First-principles data

Formula; Space group; System; measured; Theory; Remark; Result
rutile GeO2; P42/mnm; Cu on Ge's site, in its lowest form at each charge; -; DD-r2SCAN; not checked against measurements; "ε(−1/−2) − Ev 3.32 eV; rate of change with pressure of ET − EV for the (-1/-2) level 34 meV/GPa; d[EC − ε(-1/-2)]/dP 18 meV/GPa"
HZO; #65; Si-for-O substitution (SiO), Wyckoff 4g, CN = 1 (Hf) + 2 (Zr), ⟨d⟩ = 2.10 Å; -; r2SCAN with HSE06 band edges; "the host's gap may be too narrow; the carriers probably lie mostly on the host's atoms"; "ε(0/−2) − Ev 4.18 eV; Ec − ε(0/−2) 1.12 eV"
2H-tungsten diselenide; #194; Sr-for-W substitution (SrW); -; DD-RSH-CAM; not converged with the cell's size; "ε(0/−1) − Ev 0.26 eV; Ec − ε(0/−1) 1.25 eV; ε(−1/−2) − Ev 1.06 eV; Ec − ε(−1/−2) 0.45 eV"
Si on S's site in free-standing monolayer 2H-MoS2; -; -; -; rev-vdW-DF2; such values missed their lab check; "ε(+2/+1) − Ev -0.57 eV; Ec − ε(+2/+1) 2.29 eV; absolute (+2/+1) transition level (vacuum level = 0) -6.73 eV; ε(+1/0) − Ev -0.37 eV; Ec − ε(+1/0) 2.10 eV; absolute (+1/0) transition level (vacuum level = 0) -6.53 eV"
zincblende boron phosphide; #216; Mo-for-B substitution (MoB); -; r2SCAN with HSE06 band edges; less sure for a partly filled d or f shell; "ε(+1/0) − Ev 0.84 eV; Ec − ε(+1/0) 1.12 eV; ε(0/−1) − Ev 1.45 eV; Ec − ε(0/−1) 0.52 eV"
alpha-gallium nitride; -; Li-H pair (Li_Ga–H_i), μ_tot(q = +1) = 2 μB, μ_tot(q = 0) = 1 μB; -; HSE06 hybrid DFT; -; "ε(+1/0) − Ev 0.09 eV; Ec − ε(+1/0) 3.13 eV"
cubic dysprosium oxide; -; interstitial W atom (W_i); -; HSE06 hybrid DFT; "a lower state may be missing; spin-orbit coupling matters here, and is left out; less sure for a partly filled d or f shell; a charge may not be stable; the host's gap may be too narrow; this method missed its lab check"; "ε(+5/+4) − Ev 1.82 eV; Ec − ε(+5/+4) 3.66 eV; ε(+4/+3) − Ev 1.93 eV; Ec − ε(+4/+3) 3.55 eV"
single Pt atom adsorbed on suspended single-layer black phosphorus; -; -; -; r2SCAN+rVV10; "the carrier is lower when delocalised; such values missed their lab check"; "ε(0/−1) − Ev 1.54 eV; Ec − ε(0/−1) -0.51 eV; absolute (0/-1) transition level (vacuum level = 0) -3.66 eV"
zirconia; #29; interstitial Au atom (Au_i); -; G0W0 from r2SCAN + r2SCAN relaxation energies; "a lower state may be missing; spin-orbit coupling matters here, and is left out; less sure for a partly filled d or f shell; the carriers may be the host's own; the host's gap may be too narrow; the guest may have taken a host atom's site; not converged with the cell's size; not checked against measurements"; ε(+1/−1) − Ev 3.25 eV
β-silicon nitride; #176; Al-for-Si substitution (AlSi), μ_tot(q = 0) = 1 μB, μ_tot(q = -1) = 0 μB; -; r2SCAN meta-GGA; this method missed its lab check; "ε(0/−1) − Ev 0.18 eV; Ec − ε(0/−1) 4.81 eV"
H adsorbed on free-standing single-layer 2H-WS2; -; -; -; HSE06 hybrid DFT; "the same atoms are lower as another defect; such values missed their lab check"; "ε(+1/0) − Ev 1.27 eV; Ec − ε(+1/0) 1.09 eV; absolute (+1/0) transition level (vacuum level = 0) -4.84 eV"
α-germanium selenide; #62; Cl-for-Se substitution (ClSe); -; HSE06 hybrid DFT; this method missed its lab check; "ε(+1/−1) − Ev 1.25 eV; Ec − ε(+1/−1) 0.12 eV"
InAl7N8; Cm; interstitial Cr, an ordered alloy; -; r2SCAN with HSE06 band edges; "a lower state may be missing; less sure for a partly filled d or f shell; an unsure finite-size correction; the host's gap may be too narrow"; "ε(+3/+2) − Ev 2.18 eV; Ec − ε(+3/+2) 2.35 eV; ε(+2/+1) − Ev 3.32 eV; Ec − ε(+2/+1) 1.21 eV"
interstitial vanadium inside the layer in free-standing monolayer 2H-MoSe2; -; -; -; r2SCAN+rVV10; such values missed their lab check; "ε(+1/0) − Ev 0.86 eV; Ec − ε(+1/0) 0.71 eV; absolute (+1/0) transition level (vacuum level = 0) -4.72 eV; ε(0/−1) − Ev 1.67 eV; Ec − ε(0/−1) -0.10 eV; absolute (0/-1) transition level (vacuum level = 0) -3.91 eV"
fluorine atom replacing selenium in a free-standing 1T-SnSe2 monolayer; -; -; -; r2SCAN+rVV10+SOC; "a shallow level, mostly set by the cell's size; depends on the cell's size; such values missed their lab check"; "ε(+1/0) − Ev 0.74 eV; Ec − ε(+1/0) 0.34 eV; absolute (+1/0) transition level (vacuum level = 0) -5.56 eV"
4H-silicon carbide; -; C self-interstitial (C_i), spin magnetic moments of 2 and 1 μB in charge states 0 and -1, respectively, metastable in charge state -1; -; DD-r2SCAN; the spin is unsure; "ε(0/−1) − Ev 3.03 eV; Ec − ε(0/−1) 0.48 eV"
hexagonal lanthanum oxide; -; interstitial Ni atom (Ni_i); -; DD-RSH-CAM; "a lower state may be missing; less sure for a partly filled d or f shell; r2SCAN misplaces the host's 4f levels; a charge may not be stable; the host's gap may be too wide; this method missed its lab check"; "ε(−1/−2) − Ev 6.13 eV; Ec − ε(−1/−2) 0.15 eV"
zincblende GeSi; -; Pd-for-Si substitution (PdSi); -; r2SCAN with HSE06 band edges; less sure for a partly filled d or f shell; "ε(0/−1) − Ev 0.80 eV; Ec − ε(0/−1) 0.30 eV"
diamond (carbon); -; substitutional Be (BeC), μ_tot(q = +1) = 3 μB, μ_tot(q = 0) = 2 μB; -; r2SCAN meta-GGA; "the spin is unsure; one charge would lose its carrier to a band; this method missed its lab check"; "ε(+1/0) − Ev -0.14 eV; Ec − ε(+1/0) 4.49 eV"
Te-site C in free-standing 2H-MoTe2 single layer; -; -; -; rev-vdW-DF2; such values missed their lab check; "ε(0/−1) − Ev 0.93 eV; Ec − ε(0/−1) 0.18 eV; absolute (0/-1) transition level (vacuum level = 0) -4.15 eV; ε(−1/−2) − Ev 1.53 eV; Ec − ε(−1/−2) -0.43 eV; absolute (-1/-2) transition level (vacuum level = 0) -3.55 eV"
α-germanium telluride; #160; I-for-Te substitution (ITe); -; DD-RSH-CAM + a hydrogenic model with r2SCAN's band mass; "spin-orbit coupling matters here, and is left out; this method missed its lab check"; "ε(+1/0) − Ev 0.55 eV; Ec − ε(+1/0) 0.00 eV"
free-standing single layer of 1T-ZrSe2 with one adsorbed fluorine atom; -; -; -; rev-vdW-DF2; "depends on the cell's size; the same atoms are lower as another defect; such values missed their lab check"; "ε(+1/0) − Ev -0.84 eV; Ec − ε(+1/0) 1.30 eV; absolute (+1/0) transition level (vacuum level = 0) -6.60 eV"
monoclinic hafnium oxide; -; Re-for-Hf substitution (ReHf), most stable configuration of each charge state; -; HSE06 hybrid DFT; not checked against measurements; "ε(0/−1) − Ev 4.65 eV; rate of change with pressure of ET − EV for the (0/-1) level 12 meV/GPa; d[EC − ε(0/-1)]/dP -12 meV/GPa"
diamond-cubic germanium; #227; substitutional Fe (FeGe); Ge (Fd-3m): defect level above the valence band = 310 meV, or 0.31 eV (for Fe, acceptor), defect level below the conduction band = 0.27 eV (for Fe, acceptor); r2SCAN with HSE06 band edges; "an unsure finite-size correction; spin-orbit coupling matters here, and is left out; less sure for a partly filled d or f shell; this method missed its lab check"; "ε(0/−1) − Ev 0.22 eV; Ec − ε(0/−1) 0.54 eV"
ScAl7N8 (scandium aluminum nitride); #8; La-for-Al substitution (LaAl), ordered compound, not a random alloy, Wyckoff site 2a, 4 × N at d_avg = 1.91 Å; -; G0W0 from r2SCAN + r2SCAN relaxation energies; "less sure for a partly filled d or f shell; a charge may not be stable; the host's gap may be too narrow; not converged with the cell's size; not checked against measurements"; ε(0/−1) − Ev 5.66 eV
h-boron nitride; P63/mmc; Er substituting for B; -; HSE06 hybrid DFT; "the host's gap may be too narrow; 4f levels left out"; "ε(+1/0) − Ev 0.60 eV; Ec − ε(+1/0) 4.91 eV; ε(0/−1) − Ev 5.12 eV; Ec − ε(0/−1) 0.39 eV"
IGZO; #10; Mn-for-Ga substitution (MnGa), ordered cation arrangement, net magnetization 3 μB (q = +1), 4 μB (q = 0); -; DD-r2SCAN; -; "ε(+1/0) − Ev 1.37 eV; Ec − ε(+1/0) 2.71 eV"
sinoite (disilicon dinitride oxide); -; B-for-O substitution (BO); -; DD-RSH-CAM; the host's gap may be too wide; "ε(+1/0) − Ev 3.50 eV; Ec − ε(+1/0) 4.61 eV; ε(0/−1) − Ev 4.77 eV; Ec − ε(0/−1) 3.34 eV"
Mn on Hf's site in free-standing monolayer 1T-HfS2; -; -; -; r2SCAN+rVV10; "the carrier is lower when delocalised; one charge is never the lowest in HSE06 (negative U); such values missed their lab check"; "ε(+2/+1) − Ev 0.17 eV; Ec − ε(+2/+1) 1.45 eV; absolute (+2/+1) transition level (vacuum level = 0) -6.53 eV; ε(+1/0) − Ev -1.26 eV; Ec − ε(+1/0) 2.89 eV; absolute (+1/0) transition level (vacuum level = 0) -7.97 eV"
zincblende boron arsenide; -; Na-for-B substitution (NaB); -; HSE06 hybrid DFT; not converged with the cell's size; "ε(+1/0) − Ev 0.35 eV; Ec − ε(+1/0) 1.48 eV; ε(0/−1) − Ev 1.04 eV; Ec − ε(0/−1) 0.79 eV"
FeSi-type RuSi; P213; interstitial Fe; -; DD-RSH-CAM; "an unsure finite-size correction; a lower state may be missing; spin-orbit coupling matters here, and is left out; less sure for a partly filled d or f shell; a charge may not be stable; this method missed its lab check"; "ε(+1/0) − Ev 0.13 eV; Ec − ε(+1/0) 0.34 eV; ε(0/−1) − Ev 0.32 eV; Ec − ε(0/−1) 0.15 eV"
cubic calcium fluoride; -; Si-for-F substitution (SiF); -; HSE06 hybrid DFT; "an unsure finite-size correction; the host's gap may be too narrow"; "ε(+5/+3) − Ev 4.50 eV; Ec − ε(+5/+3) 4.94 eV"